{"compound": "chd adsorbed on Ru(0001) precovered with 0.6 cymene per nm²", "system": "1.59 nm² cell, chd: 1,3-cyclohexadiene, cymene: p-cymene", "method": "RPBE//rev-vdW-DF2", "remark": "the same calculation in rev-vdW-DF2 missed its lab check on clean surfaces; the clean surface's cell may differ in width", "change in adsorption energy from the clean surface (positive if weaker) [eV]": 0.37}